Calculated properties

- Si2GeO6 in C222: revPBE (remark: doubtful: it includes the strain energy of another functional's geometry) energy relative to the composition-weighted average of SiO2 and GeO2 in their P6222 forms 10.22 meV per atom